First-principles data

Calculations on MoWO₆ (C2/m, monoclinic) with DFT-PBEsol (remark: doubtful: it includes the strain energy of another functional's geometry) yield a total energy difference per atom relative to orthorhombic Cmm2 (form 1) of 60.38 meV atom⁻¹.